{"formula": "H/Si(111) (initially one H atop each surface Si) with 7.8 × 10¹⁴ cm⁻² of the H replaced by F", "case": "recoil ejection of F from the surface, kick along the outward normal to the F atom, which has 1 F-Si bond to the surface and is outermost, 1.15 nm² cell at 0 K", "xc": "r²SCAN", "remark": "Bader's method divides the host's own bonds unreliably", "avg. Bader charge (bonded Si neighbors, pre-kick) [e]": 0.76}